First-principles data

TiIrO3 (R3c) by LDA => electronic DOS in a window of about ±0.4 eV centered on the Fermi energy 0.704 states/eV per atom, largest local magnetic moment (spin contribution) 0.001 μB
Nb4C2PS (P-6m2), V_C× defect, biaxially strained by +2.4% in the (0001) plane, cell of 32 atoms by GGA-PBEsol => electronic DOS in a window of about ±0.4 eV centered on the Fermi energy 0.393 states/eV per atom
Sn5Si7 (Cm), As_Si defect (site 2 of 7), dopant: As, 7.14% by GGA-PBEsol => electronic DOS in a window of about ±0.4 eV centered on the Fermi energy 0.168 states/eV per atom
face-centered cubic thorium by LDA => electronic DOS in a window of about ±0.4 eV centered on the Fermi energy 1.411 states/eV per atom
MoVS4 (P-3m1) by LDA => electronic DOS in a window of about ±0.4 eV centered on the Fermi energy 0.366 states/eV per atom, spin polarisation near the Fermi level -7.31 %, largest local magnetic moment (spin contribution) 0.366 μB
RuCo4Si10 (C2/m), Fe_Co defect (site 1 of 2), 1-in-8 replacement by GGA-PBE => electronic DOS in a window of about ±0.4 eV centered on the Fermi energy 0.426 states/eV per atom
SrAl2Si2 (P-3m1), In_Si defect, 1-in-12 replacement by PBEsol+D3(BJ) => electronic DOS in a window of about ±0.4 eV centered on the Fermi energy 0.218 states/eV per atom
GeSi4C (P3m1), P_Ge defect, 1-in-4 replacement by GGA-PBEsol => electronic DOS in a window of about ±0.4 eV centered on the Fermi energy 0.170 states/eV per atom
WTaS3Se (P3m1), S_W× defect, 24-site supercell by GGA-PBE => electronic DOS in a window of about ±0.4 eV centered on the Fermi energy 0.498 states/eV per atom
Ru9Rh (P-6m2), Pd substituting for Ru (site 4 of 5), 11.1% Pd by LAK => electronic DOS in a window of about ±0.4 eV centered on the Fermi energy 0.913 states/eV per atom
RhPtPb4 (I422) by r²SCAN => electronic DOS in a window of about ±0.4 eV centered on the Fermi energy 0.530 states/eV per atom
NiAs-type CrTe (P63/mmc), (11-20) surface, 8.2 Å film by RPBE => electronic DOS in a window of about ±0.4 eV centered on the Fermi energy 0.474 states/eV per atom, spin polarisation near the Fermi level 75.85 %, largest local magnetic moment (spin contribution) 3.741 μB
W3Ge2Si4 (Fmm2) by vdW-DF => electronic DOS in a window of about ±0.4 eV centered on the Fermi energy 0.181 states/eV per atom
NbReSi (P31m), V_Si× defect (6-fold site), 27-site supercell by rev-vdW-DF2 => electronic DOS in a window of about ±0.4 eV centered on the Fermi energy 0.395 states/eV per atom
MnTiP2 (P-3m1), Se_P defect, dopant: Se, 5.56% by GGA-PBE => electronic DOS in a window of about ±0.4 eV centered on the Fermi energy 0.720 states/eV per atom, spin polarisation near the Fermi level -13.81 %, net spin magnetization integrated over the cell 23.18 μB, largest local magnetic moment (spin contribution) 2.337 μB
Bi4TeSe (P-3m1) by WC => electronic DOS in a window of about ±0.4 eV centered on the Fermi energy 0.464 states/eV per atom
rock-salt TiN (Fm-3m) by GGA-PBE => electronic DOS in a window of about ±0.4 eV centered on the Fermi energy 0.412 states/eV per atom
VSe2 (vanadium(IV) selenide), Br_Se defect in a sheet, dopant: Br, 12.5% by GGA-PBEsol => electronic DOS in a window of about ±0.4 eV centered on the Fermi energy 0.574 states/eV per atom, spin polarisation near the Fermi level -14.13 %, net spin magnetization integrated over the cell 2.974 μB, largest local magnetic moment (spin contribution) 0.979 μB
Ti5C2N3 (I4/mmm), W substituting for Ti (next to 1 C and 5 N), 20% W by LDA => electronic DOS in a window of about ±0.4 eV centered on the Fermi energy 0.413 states/eV per atom
β-disilver telluride by vdW-DF-cx (remark: doubtful) => electronic DOS in a window of about ±0.4 eV centered on the Fermi energy 0.069 states/eV per atom
Nb2AlC MAX phase (P63/mmc), V_Al× defect, 32-site supercell by GGA-PBEsol => electronic DOS in a window of about ±0.4 eV centered on the Fermi energy 0.460 states/eV per atom
Sn2Si2Ge3C (R3m) by GGA-PBE => electronic DOS in a window of about ±0.4 eV centered on the Fermi energy 0.118 states/eV per atom
IrPtSi2 (P21/m), neutral Ir interstitial, 32-atom cell by GGA-PBE => electronic DOS in a window of about ±0.4 eV centered on the Fermi energy 0.236 states/eV per atom
TiNbSi4 (F222) by rVV10 => electronic DOS in a window of about ±0.4 eV centered on the Fermi energy 0.281 states/eV per atom